Calculated properties

Calculations on InAlP2Se8 [P222] with r2SCAN+rVV10 and r2SCAN yield a strongest IR peak position of 363 cm⁻¹, an I_IR of the strongest band of 1225 km/mol, a total IR intensity of 2509 km/mol and a highest polar longitudinal optical phonon frequency of 481 cm⁻¹.
With r2SCAN, we obtain for Er3BeCrS7 [P63] (at 600 K) an a-axis κ_ph within one 100 nm crystallite of 0.64 W m⁻¹ K⁻¹, an intragranular κ_lat along the b axis (grain size 100 nm) of 0.64 W m⁻¹ K⁻¹ and a single-grain lattice thermal conductivity κ_l (c axis, 100 nm grain) of 1.2 W m⁻¹ K⁻¹.
Calculations on n-type conduction in In5As3S3 [Pmm2, #25] with r2SCAN + SOC (remark: The undoped crystal's own electrons and holes change the coefficient by 10 μV/K or more up to 10¹⁸ per cm³ at 900 K, and the second set's often at heavier doping and lower temperature too. Those values hang on the gap, and on giving electrons and holes the same relaxation time. r2SCAN usually makes a gap too narrow. HSE06 gives these bands a gap of 0.98 eV) yield a maximum power factor divided by relaxation time at 300 K of 1.3 ×10¹⁰ W/(m K² s), a maximum power factor divided by relaxation time at 600 K of 3.5 ×10¹⁰ W/(m K² s) and a maximum power factor divided by relaxation time at 900 K of 6.3 ×10¹⁰ W/(m K² s).
Calculations on Sr9Cu2Zn4O14 [C2/m, #12] with r2SCAN yield a first moment of the normalized strontium partial phonon density of states of 142 cm⁻¹, a first moment of the normalized copper partial phonon density of states of 182 cm⁻¹, a first moment of the normalized zinc partial phonon density of states of 193 cm⁻¹ and a first moment of the normalized oxygen partial phonon density of states of 362 cm⁻¹.
With r2SCAN+rVV10, we obtain for La2Te2S [Cmc21] (at 600 K) a Λ_median of heat-carrying phonons of 8.3 nm, a median v_g of heat-carrying phonons of 1.5 km/s and a median relaxation time of heat-carrying phonons of 5.4 ps.
Calculations on Ba3Pb2(BO3)3Cl [C222_1, #20] with r2SCAN yield an electronic part of the relative permittivity (ε_el) of 3.57, a phonon contribution to the static permittivity of 11.2, a refractive index of 1.89, a refractive index anisotropy (Δn) of 0.021, a below-gap reflectance of 0.095 and an α_e of 33.1 Å³ per formula unit.
With HSE06 + SOC, we obtain for holes in the valence band of Ag2W2O7 [P-1, #2] a S (900 K, doping 1e+18 cm⁻³) of 761 μV/K, a S (900 K, doping 1e+19 cm⁻³) of 563 μV/K, a S (900 K, doping 1e+20 cm⁻³) of 365 μV/K and a S (900 K, doping 1e+21 cm⁻³) of 167 μV/K.
Calculations on Ca2BiCrO6 [P2_1/m, #11] (at 300 K) with r2SCAN+U yield a lattice thermal conductivity along the a axis of 3.4 W m⁻¹ K⁻¹, a b-axis lattice thermal conductivity of 3.8 W m⁻¹ K⁻¹ and a c-axis phonon thermal conductivity k_ph of 3.6 W m⁻¹ K⁻¹.